Crystal, Space group, System, Theory, Remark, Result
monoclinic hafnium oxide, P2_1/c, "W_Hf-H_i, charge -1, spin 1, about C1 symmetry, nucleus: O with 2 Hf at 2.02 to 2.10 Å, 1 W at 2.04 Å and 1 H at 2.13 Å, 2.04 Å from the atom with the most spin", HSE, -, N_p↑ − N_p↓ in the atom's PAW sphere 0.011 electrons
a-In-Ga-O (cation ratio In:Ga = 1:1), -, nearest metal to an H on metal at interstitial H (charge -1), HSE06 ΔSCF on r²SCAN geometries, not checked against measurements; a learned potential made the glass; some sites include a lasting rearrangement of the glass; most sites probably have a lower form, site-to-site variation (1σ) in the Ga 2p core-level shift across the 20 sites where the atom in question is Ga 0.23 eV; site-to-site variation (1σ) in the In 3d core-level shift across the 12 sites where the atom in question is In 0.36 eV
iridium oxide, P4_2/mnm, "Cl_i center, lowest-energy site, Cl referenced to HCl with H2 as by-product", PBEsol on rescaled r²SCAN geometries, not checked against measurements, solution energy without ZPE correction 6.96 eV; impurity solution energy after r2SCAN zero-point correction 6.98 eV
"α-cristobalite SiO2(101) with 4.9 single silanols per nm², after adding 4.9 HCl per nm²", -, "one impact of a neutral 25 eV Ar atom, incident along the normal, aimed at a point 0.1 Å from the highest Si atom, on a line that passes 1.42 Å from Cl 2.3 Å above the top and 0.07 Å from H 0.8 Å above the top, slab at 0 K, at the moment of the greatest force on the projectile", RPBE on r²SCAN geometries, "not checked against measurements; one trajectory, not a mean", potential energy V (zero for the slab at rest with the projectile far away) 5.84 eV